{"formula": "ordered TiSe1.5S0.5", "sg": "No. 6", "xc": "r2SCAN+rVV10", "lightness (L*)": 68, "a*": 11, "b*": 14, "C* (CIELAB color)": 18}
{"formula": "Nb6NiRu5 intermetallic", "sg": "No. 12", "xc": "r2SCAN", "lightness (L*)": 82, "a*": 1, "b*": 1, "C* (CIELAB color)": 1}
{"formula": "N2SbSnZr4", "sg": "No. 187", "xc": "r2SCAN", "lightness (L*)": 79, "a*": -2, "b*": 1, "C* (CIELAB color)": 2}
{"formula": "NbVAl6 intermetallic", "sg": "No. 123", "xc": "r2SCAN", "lightness (L*)": 79, "a*": -2, "b*": -2, "C* (CIELAB color)": 3}
{"formula": "YRuBN", "sg": "P4/nmm", "xc": "r2SCAN", "lightness (L*)": 74, "a*": 4, "b*": 7, "C* (CIELAB color)": 8}
{"formula": "palladium platinum arsenide Pd2PtAs", "sg": "No. 63", "xc": "r2SCAN", "lightness (L*)": 78, "a*": 1, "b*": 7, "C* (CIELAB color)": 7}
{"formula": "lanthanum iridium silicide La2Ir2Si", "sg": "No. 15", "xc": "r2SCAN", "lightness (L*)": 74, "a*": 2, "b*": 0.00, "C* (CIELAB color)": 3}
{"formula": "barium magnesium indium silicide BaMg2InSi", "sg": "No. 107", "xc": "r2SCAN", "lightness (L*)": 75, "a*": 2, "b*": 2, "C* (CIELAB color)": 3}
{"formula": "niobium nickel boride NbNi4B2", "sg": "No. 65", "xc": "r2SCAN", "lightness (L*)": 83, "a*": -1, "b*": 6, "C* (CIELAB color)": 6}
{"formula": "Ca2Au3In intermetallic", "sg": "No. 44", "xc": "r2SCAN", "lightness (L*)": 78, "a*": 3, "b*": 5, "C* (CIELAB color)": 6}
{"formula": "C3HfNZr3", "sg": "No. 160", "xc": "r2SCAN", "lightness (L*)": 66, "a*": -6, "b*": -2, "C* (CIELAB color)": 6}
{"formula": "CLa6P2Se3", "sg": "No. 12", "xc": "r2SCAN+rVV10", "lightness (L*)": 56, "a*": -5, "b*": -5, "C* (CIELAB color)": 7}
{"formula": "MnCuSb2", "sg": "P-3m1", "xc": "r2SCAN", "lightness (L*)": 86, "a*": -3, "b*": 6, "C* (CIELAB color)": 7}
{"formula": "lanthanum platinum zinc phosphide La2Pt6ZnP", "sg": "No. 59", "xc": "r2SCAN", "lightness (L*)": 77, "a*": 0.00, "b*": 3, "C* (CIELAB color)": 3}
{"formula": "La3Pt8Ag", "sg": "R3m", "xc": "r2SCAN", "lightness (L*)": 78, "a*": 0.00, "b*": 0.00, "C* (CIELAB color)": 0.00}
{"formula": "nickel rhodium arsenide NiRh3As2", "sg": "No. 72", "xc": "r2SCAN", "lightness (L*)": 76, "a*": 2, "b*": 0.00, "C* (CIELAB color)": 2}
{"formula": "barium scandium tin oxide Ba2ScSnO6", "sg": "No. 225", "xc": "r2SCAN", "lightness (L*)": 29, "a*": -4, "b*": -10, "C* (CIELAB color)": 11}
{"formula": "Ca6AgAl intermetallic", "sg": "No. 139", "xc": "r2SCAN", "lightness (L*)": 86, "a*": -2, "b*": 22, "C* (CIELAB color)": 22}
{"formula": "cobalt platinum oxide CoPt2O6", "sg": "No. 162", "xc": "r2SCAN+U", "lightness (L*)": 52, "a*": 3, "b*": -11, "C* (CIELAB color)": 11}
{"formula": "HfOs2 Laves phase", "xc": "r2SCAN", "lightness (L*)": 82, "a*": 1, "b*": 2, "C* (CIELAB color)": 2}
{"formula": "Sc4Ni2In5 intermetallic", "sg": "No. 10", "xc": "r2SCAN", "lightness (L*)": 77, "a*": 2, "b*": 3, "C* (CIELAB color)": 4}
{"formula": "tantalum copper silicide TaCuSi", "sg": "No. 74", "xc": "r2SCAN", "lightness (L*)": 77, "a*": -1, "b*": 2, "C* (CIELAB color)": 2}
{"formula": "P3PtSe4Y8", "sg": "No. 166", "xc": "r2SCAN", "lightness (L*)": 54, "a*": -3, "b*": -11, "C* (CIELAB color)": 11}
{"formula": "BaSr4Al5Sn intermetallic", "sg": "No. 187", "xc": "r2SCAN", "lightness (L*)": 78, "a*": -3, "b*": 4, "C* (CIELAB color)": 5}
{"formula": "AsCu8Ge2", "sg": "No. 71", "xc": "r2SCAN", "lightness (L*)": 70, "a*": 4, "b*": -11, "C* (CIELAB color)": 11}
{"formula": "Zr6AlSb2", "sg": "P-62m", "xc": "r2SCAN", "lightness (L*)": 75, "a*": 9, "b*": 5, "C* (CIELAB color)": 10}
{"formula": "BaCa2LaIr", "sg": "P4/mmm", "xc": "r2SCAN", "lightness (L*)": 76, "a*": 0.00, "b*": -5, "C* (CIELAB color)": 5}
{"formula": "Y2CoSn6", "sg": "Cmmm", "xc": "r2SCAN", "lightness (L*)": 79, "a*": 1, "b*": 4, "C* (CIELAB color)": 4}
{"formula": "Ti10NiSnSb4", "sg": "I422", "xc": "r2SCAN", "lightness (L*)": 72, "a*": 3, "b*": 1, "C* (CIELAB color)": 3}
{"formula": "manganese gold sulfide Mn2AuS4", "sg": "No. 227", "xc": "r2SCAN", "lightness (L*)": 67, "a*": -4, "b*": 3, "C* (CIELAB color)": 5}
{"formula": "SnSe", "sg": "Fmm2", "xc": "r2SCAN+rVV10", "lightness (L*)": 77, "a*": 2, "b*": -5, "C* (CIELAB color)": 5}
{"formula": "uranium osmium carbide U2OsC2", "sg": "No. 139", "xc": "r2SCAN", "lightness (L*)": 78, "a*": -1, "b*": 2, "C* (CIELAB color)": 2}